First-principles data

Ca<sub>4</sub>Au<sub>3</sub>Ga in Pmm2 | r²SCAN | mean Bader basin volume V<sub>Bader</sub> of Ca 15.1 Å³ | mean Bader basin volume V<sub>Bader</sub> of Au 36.5 Å³ | mean Bader basin volume V<sub>Bader</sub> of Ga 33.0 Å³
BaCaAu<sub>2</sub>In in I-4m2 | r²SCAN | bulk modulus K 49 GPa
CuCdCr<sub>4</sub>S<sub>8</sub> in F-43m | r²SCAN | heat of formation -0.93 eV atom⁻¹
Rb<sub>3</sub>Co(CN)<sub>6</sub> in P2<sub>1</sub>/c | r²SCAN | electron effective mass 39.00 mₑ
Sc<sub>2</sub>PtZn in P4/mmm | r²SCAN | volume 17.9 Å³ per atom
BiPuCl6 in R-3 | r²SCAN+rVV10 shifted to the HSE06 gap | n(0) 1.88 | ε<sub>inf</sub> 3.53 | refractive index at 589 nm 1.92 | birefringence Δn at long wavelengths 0.013 | Δn at 589 nm 0.016 | ν<sub>d</sub> 33
C<sub>14</sub>H<sub>24</sub>O<sub>2</sub> in P2<sub>1</sub> | HSE06 | calculated bandgap 5.53 eV
SrCaMnF6 in P312 | r²SCAN+U | Mn atomic magnetic moment μ(Mn) 4.29 μ_B
NaYPuBr<sub>6</sub> in P-31c | r²SCAN+rVV10 | volume 32.7 Å³ per atom
Hf2GeAs in P4/mmm | r²SCAN | As NQCC (absolute value) 3.64 MHz | position of the highest-frequency peak in the arsenic NQR spectrum 1.82 MHz
TaV<sub>3</sub>Se<sub>8</sub> in P-6m2 | r²SCAN+rVV10 | spin polarization of the current -5 %
K<sub>2</sub>TiSi<sub>6</sub>O<sub>15</sub> in Cc | HSE06 | calculated min. direct gap 5.48 eV | calculated band gap with SOC 5.48 eV
Mn3Ni12In in P4/mmm | r²SCAN | heat of formation -0.16 eV atom⁻¹
Ti<sub>3</sub>CuAl<sub>2</sub>C in Fd-3m | r²SCAN (remark: metallic, and in good metals electrons carry most of the heat) | ratio of bulk modulus to shear modulus 1.31 | longitudinal sound velocity 8.15 km s⁻¹ | transverse speed of sound 5.01 km s⁻¹ | mean acoustic wave velocity 5.53 km s⁻¹ | Debye temperature (Θ<sub>D</sub>) 690 K | minimum lattice thermal conductivity κ<sub>min</sub> 1.8 W/mK
Ti<sub>3</sub>GeO in Cmcm | r²SCAN | heat of formation -1.54 eV atom⁻¹
BaSrBiInO<sub>6</sub> in F-43m | r²SCAN | average partial charge on barium by Bader partitioning 1.59 e | average partial charge on strontium by Bader partitioning 1.66 e | average partial charge on bismuth by Bader partitioning 2.65 e | average partial charge on indium by Bader partitioning 2.03 e | average partial charge on oxygen by Bader partitioning -1.32 e
Pd<sub>2</sub>CuAu<sub>4</sub> in C2/m | r²SCAN | calculated bandgap 0.00 eV
NaNbOCl4 in C2 | r²SCAN+rVV10 | energy above the hull (EAH) 18 meV per atom | E<sub>coh</sub> 4.29 eV atom⁻¹ | volumetric mass density 2.87 g/cm3
ordered Cs<sub>2</sub>Mg<sub>0.5</sub>Cd<sub>0.5</sub>Pb in C2/m | r²SCAN | electron effective mass at 3° from c* 0.44 mₑ | electron mass parallel to the b-axis 0.47 mₑ | m<sub>e</sub>* (3° from [100]) 0.61 mₑ
Ca<sub>2</sub>CuAu<sub>3</sub> in Fmmm | r²SCAN | interband imaginary permittivity ε″ at 3 eV 9.2 | interband imaginary permittivity ε″ at 5 eV 4.7
FeNi<sub>12</sub>Sn<sub>3</sub> in P4/mmm | r²SCAN | occupation n_3d per Fe atom 6.5 | barycentre of the filled part of the Fe 3d band referenced to the Fermi energy -3.71 eV | occupation n_3d per Ni atom 8.9 | barycentre of the filled part of the Ni 3d band referenced to the Fermi energy -1.94 eV | occupation n_5s per Sn atom 1.5 | barycentre of the filled part of the Sn 5s band referenced to the Fermi energy -8.58 eV
Y<sub>4</sub>NiSn<sub>8</sub> in Pmm2 | r²SCAN | unscreened Drude ħω_p 3.78 eV | minimum unscreened ħω_p over polarizations 2.07 eV | energy of the lowest plasmon mode 13.98 eV | Q<sub>LSP</sub> (−ε′/ε″) at 633 nm 0.06 | fraction of incident sunlight absorbed by an opaque specimen 41 % | T<sub>vis</sub> of a 10 nm film 24 %
BaScCo<sub>4</sub>P<sub>4</sub> in P4/mmm | r²SCAN | mean Bader basin volume V<sub>Bader</sub> of Ba 24.5 Å³ | mean Bader basin volume V<sub>Bader</sub> of Sc 10.5 Å³ | mean Bader basin volume V<sub>Bader</sub> of Co 11.4 Å³ | mean Bader basin volume V<sub>Bader</sub> of P 17.8 Å³
Rb<sub>2</sub>Pt<sub>2</sub>RhS<sub>4</sub> in Fmmm | r²SCAN+rVV10 | Rh–S nearest-neighbor distance 2.34 angstrom | Pt–S nearest-neighbor distance 2.35 angstrom | Rb–S nearest-neighbor distance 3.34 angstrom